First-principles data

We ran DD-r2SCAN on a complex of aluminum replacing silicon and phosphorus replacing silicon in zirconium silicate (ZrSiO₄) (I4₁/amd) (ground-state structure at each charge state q) (remark: the supercell may bias an open shell's anisotropy; not checked against measurements) and found that its slope of the formation energy with tensile biaxial strain in the (001) plane (charge +1, Fermi level at the valence band top) is -58 meV/%, its slope of the formation energy with tensile strain under uniaxial stress along [100] (charge +1, Fermi level at the valence band top, minimum over orientations) is -67 meV/% and its slope of the formation energy with tensile strain under uniaxial stress along [100] (charge +1, Fermi level at the valence band top, maximum over orientations) is 12 meV/%.

We ran HSE06 on a complex of aluminum replacing silicon and gallium replacing silicon in alpha-quartz silica (P3₂21) (ground-state structure at each charge state q) (remark: the supercell may bias an open shell's anisotropy; not checked against measurements) and found that its slope of the formation energy with tensile biaxial strain in the (001) plane (charge -1, Fermi level at the valence band top) is -79 meV/%, its slope of the formation energy with tensile strain under uniaxial stress along [100] (charge -1, Fermi level at the valence band top, minimum over orientations) is -51 meV/% and its slope of the formation energy with tensile strain under uniaxial stress along [100] (charge -1, Fermi level at the valence band top, maximum over orientations) is -31 meV/%.

When a complex of lanthanum replacing aluminum and lanthanum replacing aluminum in alpha-aluminum oxide (ground-state structure at each charge state q) is calculated with HSE06 (remark: the supercell may bias an open shell's anisotropy; not checked against measurements), the slope of the formation energy with tensile biaxial strain in the (001) plane (charge +1, Fermi level at the valence band top) is -1064 meV/%, the slope of the formation energy with tensile strain under uniaxial stress along [100] (charge +1, Fermi level at the valence band top, minimum over orientations) is -424 meV/% and the slope of the formation energy with tensile strain under uniaxial stress along [100] (charge +1, Fermi level at the valence band top, maximum over orientations) is -341 meV/%.

We ran HSE06 on technetium replacing germanium in rutile germania (ground-state structure at each charge state q) (remark: the supercell may bias an open shell's anisotropy; not checked against measurements) and found that its slope of the formation energy with tensile biaxial strain in the (001) plane (charge 0) is -71 meV/% and its slope of the formation energy with tensile strain under uniaxial stress along [100] (charge 0) is -20 meV/%.

When a complex of lutetium replacing hafnium and tin replacing hafnium in monoclinic hafnia (ground-state structure at each charge state q) is calculated with HSEsol (remark: the supercell may bias an open shell's anisotropy; not checked against measurements), the slope of the formation energy with tensile biaxial strain in the (001) plane (charge 0) is -61 meV/% and the slope of the formation energy with tensile strain under uniaxial stress along [100] (charge 0) is -12 meV/%.

When a complex of magnesium replacing aluminum and silicon replacing aluminum in rhombohedral LAO (ground-state structure at each charge state q) is calculated with HSE06 (remark: rough, as the host's stress is far from linear; the supercell may bias an open shell's anisotropy; not checked against measurements), the slope of the formation energy with tensile biaxial strain in the (001) plane (charge +1, Fermi level at the valence band top) is -105 meV/%, the slope of the formation energy with tensile strain under uniaxial stress along [100] (charge +1, Fermi level at the valence band top, minimum over orientations) is -33 meV/% and the slope of the formation energy with tensile strain under uniaxial stress along [100] (charge +1, Fermi level at the valence band top, maximum over orientations) is -13 meV/%.

We ran DD-r2SCAN on a complex of sodium replacing calcium and sodium replacing calcium in α-calcium fluoride (ground-state structure at each charge state q) (remark: the spin is unsure; the supercell may bias an open shell's anisotropy; not checked against measurements) and found that its slope of the formation energy with tensile biaxial strain in the (001) plane (charge +1, Fermi level at the valence band top, minimum over orientations) is -172 meV/%, its slope of the formation energy with tensile biaxial strain in the (001) plane (charge +1, Fermi level at the valence band top, maximum over orientations) is 14 meV/%, its slope of the formation energy with tensile strain under uniaxial stress along [110] (charge +1, Fermi level at the valence band top, minimum over orientations) is -67 meV/% and its slope of the formation energy with tensile strain under uniaxial stress along [110] (charge +1, Fermi level at the valence band top, maximum over orientations) is 7 meV/%.

When a complex of carbon replacing oxygen and magnesium replacing zirconium in monoclinic zirconium dioxide (P2₁/c) (ground-state structure at each charge state q) is calculated with HSE06 (remark: the supercell may bias an open shell's anisotropy; not checked against measurements), the slope of the formation energy with tensile biaxial strain in the (001) plane (charge 0) is -10 meV/% and the slope of the formation energy with tensile strain under uniaxial stress along [100] (charge 0) is -58 meV/%.

When a complex of silicon replacing hafnium and tungsten replacing hafnium in ordered Hf₀.₅Zr₀.₅O₂ (Pc) (ordered alloy, ground-state structure in each charge state) is calculated with HSE06 (remark: the supercell may bias an open shell's anisotropy; not checked against measurements), the slope of the formation energy with tensile biaxial strain in the (001) plane (charge +1, Fermi level at the valence band top) is -53 meV/% and the slope of the formation energy with tensile strain under uniaxial stress along [100] (charge +1, Fermi level at the valence band top) is -91 meV/%.

We ran r2SCAN on Fe on Ga's site next to Hf on Ga's site in β-Ga2O3 (C2/m) (in its lowest form at each charge) (remark: the supercell may bias an open shell's anisotropy; not checked against measurements) and found that its slope of the formation energy with tensile biaxial strain in the (001) plane (charge +1, Fermi level at the valence band top) is -145 meV/% and its slope of the formation energy with tensile strain under uniaxial stress along [100] (charge +1, Fermi level at the valence band top) is -27 meV/%.

When a complex of carbon replacing nitrogen and a nitrogen-on-oxygen antisite defect in sinoite (disilicon dinitride oxide) (ground-state structure at each charge state q) is calculated with HSE06 (remark: the supercell may bias an open shell's anisotropy; not checked against measurements), the slope of the formation energy with tensile biaxial strain in the (001) plane (charge +1, Fermi level at the valence band top) is 133 meV/% and the slope of the formation energy with tensile strain under uniaxial stress along [100] (charge +1, Fermi level at the valence band top) is 132 meV/%.

When Ga on Sn's site next to Ta on Sn's site in rutile SnO2 (P42/mnm) (in its lowest form at each charge) is calculated with DD-r2SCAN (remark: the supercell may bias an open shell's anisotropy; not checked against measurements), the slope of the formation energy with tensile biaxial strain in the (001) plane (charge +1, Fermi level at the valence band top) is 59 meV/% and the slope of the formation energy with tensile strain under uniaxial stress along [100] (charge +1, Fermi level at the valence band top) is 12 meV/%.